DFT results

HSE06 predicts that the complex formed by a B antisite on the N site and Mg substituting for B in h-boron nitride in P6<sub>3</sub>/mmc (at the measured lattice, charge 0, spin 1/2, about C1 symmetry, nucleus: B with 2 N at 1.42 to 1.47 Å and 1 B at 1.61 Å, 1.61 Å from the atom with the most spin, mean of 2 alike) (remark: in a test radical the isotropic part was over 25% off the all-electron value) has a principal ¹¹B hyperfine value (smallest in size) of -15.7 MHz, a principal ¹¹B hyperfine value (middle in size) of -24.7 MHz, a principal ¹¹B hyperfine value (largest in size) of -27.1 MHz and a core-polarization part of the isotropic ¹¹B hyperfine coupling of -2.14 MHz. ωB97M-V/C-PCM//B3LYP-D4 predicts that cleavage of the Si-O bond of Si(CH<sub>3</sub>)<sub>2</sub>-O by OH⁻ in aqueous solution, ring Si(CH<sub>3</sub>)<sub>2</sub>O(SiH<sub>2</sub>O)<sub>3</sub> (cluster model of a low-k organosilicate) (3 additional explicit H₂O, etchant at 1 mol L⁻¹, associative reaction path) (remark: this method missed its lab check) has a Gibbs energy barrier at 25 °C (largest rise from the reactants or any minimum reached first) of 65.4 kJ/mol and a log10 of the Eyring rate per bond in s⁻¹ (25 °C, 1 mol/L of etchant) of 1.3.